Task: estimate the r2SCAN on HSE06 geometries result for Ag on Zn's site next to Mg on Zn's site in wurtzite ZnO (space group P63mc) (charge +1, spin 1, about C1 symmetry, nucleus: Zn with 4 O at 1.95 to 2.02 Å, 3.41 Å from the atom with the most spin).
Answer: ⁶⁷Zn quadrupolar coupling constant CQ 10.3 MHz and local spin population from Voronoi analysis 0.008 electrons

Task: estimate the PBEsol on HSE06 geometries result for a Zn-on-Al substitution neighboring a Si-on-Al substitution in sapphire (Al₂O₃) (charge -1, spin 1/2, about C1 symmetry, nucleus: Zn with 6 O at 1.92 to 2.20 Å, part of the defect, 3.48 Å from the atom with the most spin) (remark: this charge is never the stable one).
Answer: ⁶⁷Zn quadrupolar coupling constant CQ 17.0 MHz and local spin population from Voronoi analysis 0.005 electrons

Q: What does DD-PBE0 on HSE06 geometries give for a Zn-on-Sn substitution neighboring a Zn-on-Sn substitution in rutile SnO₂ (space group P4₂/mnm) (charge -3, spin 1/2, about Cs symmetry, nucleus: Zn with 6 O at 2.05 to 2.21 Å, part of the defect, 2.21 Å from the atom with the most spin)?
A: The ⁶⁷Zn quadrupolar coupling constant CQ is 8.67 MHz and the local spin population from Voronoi analysis is -0.002 electrons.

Q: What does PBEsol on HSE06 geometries give for a Mn-on-Ga substitution in InGaZnO₄ (space group P2/m) (Ga and Zn ordered in rows, charge -1, spin 5/2, about Cs symmetry, nucleus: Zn with 4 O at 1.93 to 2.01 Å, 3.33 Å from the atom with the most spin, mean of 2 alike) (remark: the sign means little, as η is near 1)?
A: The ⁶⁷Zn quadrupolar coupling constant CQ is -8.10 MHz.